DFT results

According to r2SCAN on HSE06 geometries, Sc substituting for Zr complexed with an O vacancy (ScZr–VO) in monoclinic ZrO₂ (P2₁/c) (charge 0, spin 1/2, on the O site with 3 Zr at a mean 2.09 Å, about C1 symmetry, nucleus: Zr with 6 O at 2.04 to 2.26 Å, 3.45 Å from the atom with the most spin) (remark: hardly checked against measurements for such a metal; much of the isotropic part may be the PAW potential's error; the isotropic part is numerically unsure by about 3 MHz; the orbital term is left out, and may be large; the isotropic part lacks core polarization; in a test radical the isotropic part was over 25% off the all-electron value) has an isotropic component of the ⁹¹Zr hyperfine tensor of -39.7 MHz.
According to r2SCAN on HSE06 geometries, Ta substituting for Hf complexed with an O vacancy (TaHf–VO) in HfZrO₄ (Pc) (polar orthorhombic phase, Hf and Zr in alternate (001) planes, charge 0, spin 1/2, on the O site with 2 Hf and 2 Zr at a mean 2.19 Å, about C1 symmetry, nucleus: Zr with 6 O at 2.07 to 2.21 Å, 3.32 Å from the atom with the most spin) (remark: hardly checked against measurements for such a metal; the isotropic part is numerically unsure by about 3 MHz; the isotropic part lacks core polarization; in a test radical the isotropic part was over 25% off the all-electron value) has an isotropic component of the ⁹¹Zr hyperfine tensor of 11.0 MHz.